- C4 Ta3 Ti1 (space group Pm-3m): DFT-PBEsol density of states within about 0.2 eV of the Fermi level 0.294 states/eV per atom
- Mo2Ag2NiAl3 (space group P4mm): DFT-r2SCAN formation energy 0.08 eV per atom